rhombohedral ZnAl4 (R-3m) by r²SCAN => imaginary dielectric function ε_2 (interband only) at 3 eV 7.9, imaginary dielectric function ε_2 (interband only) at 5 eV 1.4
tetragonal Y2FeCoSi2 (P-4m2) by r²SCAN => σ_abs/V for a small spherical nanoparticle in water at λ = 400–700 nm 20 μm²/μm³, σ_abs/V for a small spherical nanoparticle in water at λ = 700–1350 nm 7.1 μm²/μm³
monoclinic Li2ZnGeS4 (Pc) by r²SCAN => average Li Bader charge 0.89 e, average Zn Bader charge 0.97 e, average Ge Bader charge 1.47 e, average S Bader charge -1.05 e
monoclinic BaCuBr5 (C2/c) by r²SCAN+rVV10 => effective mass of electrons 0.64 mₑ
monoclinic K2SmTbO4 (P2/m) by r²SCAN => distance between the nearest terbium and oxygen atoms 2.32 Å, distance between the nearest samarium and oxygen atoms 2.36 Å, distance between the nearest potassium and oxygen atoms 2.79 Å
orthorhombic Ce5Ir4 (Pnma) by r²SCAN => net magnetic moment μ 0.38 μ_B/atom
C2H12GaN2O11P3 (Cc) by r²SCAN+rVV10 => elastic constant C44 18.9 GPa, elastic constant C55 29.5 GPa, elastic constant C66 13.6 GPa, elastic constant C15 -23.1 GPa, elastic constant C25 -4.9 GPa, elastic constant C35 -19.6 GPa
Nb4GaB (P4/mcc) by r²SCAN => unscreened free-carrier plasma energy ħω_p 3.48 eV, minimum unscreened plasma energy over polarizations 3.03 eV, energy of the lowest-lying plasmon 20.31 eV, α_s (opaque sample) 41 %, visible transmittance T_vis at a film thickness of 10 nm 16 %, width of the hyperbolic region 0.00 eV
hexagonal ordered LiTa0.5Nb0.5Se2 (P-6m2) by r²SCAN => average Li Bader charge 0.89 e, average Ta Bader charge 1.44 e, average Nb Bader charge 1.35 e, average Se Bader charge -1.14 e
monoclinic Ag3Zn2Ga2 (C2/m) by r²SCAN => electron occupation of the 4d subshell per silver atom 9.8, occupied Ag 4d band center relative to the Fermi level -5.32 eV, electron occupation of the 3d subshell per zinc atom 10, occupied Zn 3d band center relative to the Fermi level -7.78 eV, electron occupation of the 4s subshell per gallium atom 1.4, occupied Ga 4s band center relative to the Fermi level -6.12 eV
monoclinic C2H5NS (P21/c) by HSE06 => calculated E_g 3.78 eV
Ca2YMoO6 (P21/c) by r²SCAN+U => m_h* (15° from c) 1.8 mₑ, hole effective mass along [010] 2.0 mₑ, m_h at 15° to the (100) plane normal 5.2 mₑ
spinel Tm2CdS4 by GW (G₀W₀@r²SCAN) (remark: 4f levels left out) => calculated E_g (direct) 2.79 eV, Z factor at the valence band edge 0.77, Z factor at the conduction band edge 0.81; vs observed: optical gap = 2.4 eV (spinel, approximate, optical absorption)
monoclinic Sr3Ge2N2 (P21/m) by r²SCAN (remark: metallic, and in good metals electrons carry most of the heat) => Pugh ratio (K/G) 1.66, P-wave velocity V_P 4.63 km s⁻¹, shear sound velocity 2.67 km s⁻¹, v_m 2.97 km s⁻¹, Debye temperature 314 K, theoretical minimum κ_L 0.70 W/mK
rhombohedral Fr2KVF6 (R-3m) by r²SCAN+U => ⟨V_Bader⟩(Fr) 36.9 Å^3, ⟨V_Bader⟩(K) 18.3 Å^3, ⟨V_Bader⟩(V) 7.7 Å^3, ⟨V_Bader⟩(F) 15.2 Å^3
C24H20N4 (I-42m) by r²SCAN+rVV10 => elastic constant C11 18.2 GPa, elastic constant C12 8.8 GPa, elastic constant C13 5.5 GPa, elastic constant C33 61.2 GPa, elastic constant C44 2.6 GPa, elastic constant C66 11.1 GPa
rhombohedral La6RuRhPt2 (R3) by r²SCAN => E_form -0.74 eV atom⁻¹
orthorhombic Mg6Ga5Sn (Immm) by r²SCAN => imaginary dielectric function ε_2 (interband only) at 0.5 eV 22, imaginary dielectric function ε_2 (interband only) at 0.75 eV 7.5, imaginary dielectric function ε_2 (interband only) at 1 eV 48, imaginary dielectric function ε_2 (interband only) at 1.25 eV 20, imaginary dielectric function ε_2 (interband only) at 1.5 eV 9.5, imaginary dielectric function ε_2 (interband only) at 2 eV 23
tetragonal MgNiBN (P4/nmm) by r²SCAN => CIE L* 72, a* (CIELAB colour) -1, b* (CIELAB color) 0.00, colour coordinate C* (CIELAB) 1
Pd (I4/mmm) by r²SCAN => imaginary dielectric function ε_2 (interband only) at 0.5 eV 40, imaginary dielectric function ε_2 (interband only) at 0.75 eV 35, imaginary dielectric function ε_2 (interband only) at 1 eV 31, imaginary dielectric function ε_2 (interband only) at 1.25 eV 27, imaginary dielectric function ε_2 (interband only) at 1.5 eV 22, imaginary dielectric function ε_2 (interband only) at 2 eV 13
triclinic AgCo(SO4)2 (P-1) by r²SCAN+U => largest spin magnetic moment in an atom-centered sphere 3.06 μ_B
cubic RaSrZrSnO6 (F-43m) by r²SCAN shifted to the HSE06 gap => static refractive index n(0) 1.98, ε_∞ 3.92, RI at 589 nm 2.01, Abbe number (ν_d) 42, energy at which direct absorption first reaches 1 per micrometre 6.18 eV, calculated absorption threshold measured from the band-gap energy 0.39 eV
tetragonal La2MgAg4Ga3 (P-4m2) by r²SCAN => CIE L* 79, a* (CIELAB colour) 0.00, b* (CIELAB color) 9, colour coordinate C* (CIELAB) 9
orthorhombic Si (Pbam) by r²SCAN => effective mass of electrons 0.35 mₑ; vs observed: Si (phase not stated): electron mass = 0.19 m_e (light electrons (smaller of two masses))